DFT results

transition-state theory on HSE06-D3(BJ)//r2SCAN+rVV10 run on amorphous SiO2 with 4.1 OH per nm², HfCl4 adsorbed on a full inhibitor layer of phenylphosphonic acid (bound by PhPO3H2 + OH* → PC6H6O3* + H2O; 3.4 per nm²), less one molecule per cell,, 1.45 nm² cell (remark: not checked against measurements; one patch of a glass that a learned potential made; the slab has a lower form; with estimated vibrations) finished: Arrhenius activation energy for molecular desorption (250 °C) = 2.02 eV, log10 k_des (k_des in s⁻¹) for desorption of the intact molecule at 150 °C = -6.1, log10 k_des (k_des in s⁻¹) for desorption of the intact molecule at 250 °C = -1.5, log10 k_des (k_des in s⁻¹) for desorption of the intact molecule at 350 °C = 1.6
transition-state theory on r2SCAN+rVV10 run on aminated monoclinic HfO2(001), with 3.8 bridging NH2 and 3.8 bridging OH per nm², HfCl4 adsorbed on a full inhibitor layer of aniline (bound by aniline + NH2* → C6H6N* + NH3; 3.8 per nm²), 1.06 nm² cell (remark: not checked against measurements; the slab has a lower form; with estimated vibrations) finished: Arrhenius activation energy for molecular desorption (250 °C) = 0.86 eV, log10 of the attempt frequency for molecular desorption in s⁻¹ at 250 °C = 17.8, log10 k_des (k_des in s⁻¹) for desorption of the intact molecule at 150 °C = 7.5, log10 k_des (k_des in s⁻¹) for desorption of the intact molecule at 250 °C = 9.5, log10 k_des (k_des in s⁻¹) for desorption of the intact molecule at 350 °C = 10.8
transition-state theory on r2SCAN+rVV10 run on bare ruthenium(0001), RuO4 adsorbed on a full inhibitor layer of butanoic acid (bound by nPrCOOH → C4H7O2* + ½ H2; 6.3 per nm²), 1.57 nm² cell (remark: not checked against measurements; it binds more strongly between the inhibitors; the adsorbed precursor is ionized, so this holds only at about one per cell; with estimated vibrations) finished: Arrhenius activation energy for molecular desorption (250 °C) = 0.73 eV, log10 of the attempt frequency for molecular desorption in s⁻¹ at 250 °C = 15.4, log10 k_des (k_des in s⁻¹) for desorption of the intact molecule at 150 °C = 6.7, log10 k_des (k_des in s⁻¹) for desorption of the intact molecule at 250 °C = 8.4, log10 k_des (k_des in s⁻¹) for desorption of the intact molecule at 350 °C = 9.5